formula & symmetry & case & functional & remark & surface energy [J/m2] & expt. \\
\hline
NaTl-type LiZn(111) surface & Fd-3m, No. 227 & thickness t = 14.0 Å & PBEsol & - & 0.76 & - \\
Si2N2O & Cmc21 & (010) surface, 11.1 Å film & PBE & - & 2.02 & - \\
In3PAs2(11-20) surface & P3m1, No. 156 & thickness t = 8.6 Å & AM05 & doubtful: it includes the strain energy of another functional's geometry & 0.51 & - \\
2H-AuAlO2(11-20) surface & - & thickness t = 7.3 Å & MACE-MPA-0 (machine-learned potential) & - & 1.15 & - \\
TiW6 & C2/m & (110) surface, 4.3 Å film & PBEsol & - & 3.65 & - \\
BaAg2TiS4 & I222 & (010) surface, 3.5 Å film & PET-OMat-S (machine-learned potential) & - & 0.20 & - \\
Cd6Te5Se(10-10) surface & P31m, No. 157 & thickness t = 20.8 Å & Stillinger-Weber (force field) & - & 0.60 & - \\
tetragonal ZrO2(100) surface & - & thickness t = 7.2 Å & r²SCAN & - & 1.20 & ZrO2 (tetragonal, P42/nmc): mean surface energy 0.9 J/m² (nanostructure, surface enthalpy, nanocrystalline samples, area from XRD crystallite size, oxide melt solution calorimetry) \\
zinc-blende AlAs(110) surface & - & thickness t = 16.2 Å & LAK & doubtful: it includes the strain energy of another functional's geometry & 0.89 & - \\
2H-GaAs(10-10) surface & - & thickness t = 10.6 Å & bond-order (force field) & - & 0.94 & GaAs (zinc-blende, F-43m): surface energy 0.86 J/m² ((110) face) \\
PdNiGaAs(100) surface & Pmn21, No. 31 & thickness t = 5.2 Å & MACE-MPA-0 (machine-learned potential) & - & 1.00 & - \\
GaAl(100) surface & Aem2, No. 39 & thickness t = 4.6 Å & LDA & - & 0.95 & - \\
InAlN2 & I-42d & (110) surface, 10.0 Å film & PBEsol & - & 1.92 & - \\
Cd2ZnTe3(11-20) surface & P3m1, No. 156 & thickness t = 6.7 Å & PBEsol & - & 0.29 & - \\
Cd2SSe(110) surface & P4/mmm, No. 123 & thickness t = 8.3 Å & PET-OMAD-S (machine-learned potential) & - & 0.32 & - \\
ScZrCu2 & P4/mmm & (110) surface, 4.5 Å film & PBE & doubtful: it includes the strain energy of another functional's geometry & 1.39 & - \\
trigonal LiNbO3(11-20) surface & - & thickness t = 5.1 Å & SevenNet-0 (machine-learned potential) & - & 0.77 & - \\
galena (PbS) & - & (110) facet, thickness t = 8.3 Å & PET-MAD-S 1.6 (machine-learned potential) & - & 0.28 & - \\
BeGeAs2(11-20) surface & P3m1, No. 156 & thickness t = 5.7 Å & PBEsol & - & 0.78 & - \\
Na2ZnHfO4(010) surface & C2/m, No. 12 & thickness t = 7.8 Å & LDA & doubtful: it includes the strain energy of another functional's geometry & 1.76 & - \\
Ni2TlS2 & I4/mmm & (101) surface, 10.7 Å film & r²SCAN & - & 0.43 & - \\
AuCuSb(010) surface & Pmm2, No. 25 & thickness t = 14.7 Å & PBEsol & - & 0.73 & - \\
AuTlSe2(100) surface & I-4m2, No. 119 & thickness t = 9.1 Å & r²SCAN & doubtful: the cells may differ in a second way, such as a distortion that only some of them made, so their differences needn't come from the stated change & 0.01 & - \\
NiCu(11-20) surface & P-6m2, No. 187 & thickness t = 6.2 Å & PBE & - & 1.94 & - \\